Formula & Symmetry & Case & Theory & Remark & Result \\
\hline
Ca3Pd2Ag(110) surface & P4/mmm & film 10.0 angstroms in thickness & r2SCAN+SOC & - & DOS near E_F (about ±0.2 eV) 0.298 states/eV per atom \\
LuScMn4C4 & F222 & - & MACE-MPA-0 (machine-learned potential) & - & ω_max(Γ) of the simulation cell 760.1 cm^-1 \\
In4GaTe5(010) surface & Immm & film 12.3 angstroms in thickness & GGA-PBEsol & - & surface energy 0.21 J/m2 \\
CoNi3(10-10) surface & R-3m & film 4.9 angstroms in thickness & HSE & - & calculated band-gap energy 0.00 eV \\
Ag2ClBr(010) surface & Fmm2 & film 11.8 angstroms in thickness & HSE & - & CBM depth below vacuum 3.87 eV \\
Ru2Co3 & - & (100) thin film, parent-cubic {211} orientation, with a thickness of about 11 Å & GGA-PBEsol & doubtful & calculated band-gap energy 0.00 eV \\
Pt7Ni4 & P-1 & - & PBEsol+DMFT & - & largest paramagnetic-state d-shell local moment at long times 0.393 Bohr magnetons; maximum short-time (τ = 0) d-shell moment 1.058 Bohr magnetons; m*/m_band 1.617 \\
MgCdZnTe3(010) surface & Cm & film 4.5 angstroms in thickness & HISS+SOC & - & calculated direct band gap 3.382 eV \\